Simulation summary

compound & symmetry & case & method & remark & result \\
\hline
Mo$_{5}$As$_{2}$P$_{3}$ & P-6m2 & - & r²SCAN+SOC & - & E$_{form}$ -0.5 eV per atom \\
GaVO4 & Cmcm & - & LDA & - & direction-averaged n(0) 2.116 \\
Ag$_{3}$AsSe$_{4}$ & P-43m & -1.6% biaxial strain in the (111) plane & HSE06 & - & strain-induced change in total energy 2.766 meV per atom; average in-plane stress (tensile positive) -1.053 GPa \\
MgSc2GeO6 & R3 & - & PBEsol & doubtful & m$_{h}$* (harmonic average over directions) 2.393 m₀ \\
BaMgInSn2 & I-4m2 & - & SevenNet-0 (machine-learned potential) & - & bulk modulus B 33 GPa \\
InAuS$_{2}$ & R-3m & - & AK13 & doubtful & m$_{h}$* (harmonic average over directions) 0.760 m₀ \\
MnAuGa & P63/mmc & - & PBEsol+DMFT & - & largest persistent d-electron local moment in the paramagnet 3.526 μ_B; largest instantaneous d-shell moment m$_{inst}$ 3.667 μ_B \\
B$_{4}$As$_{3}$P & Cm & - & r2SCAN & - & volume 13 Å³/atom \\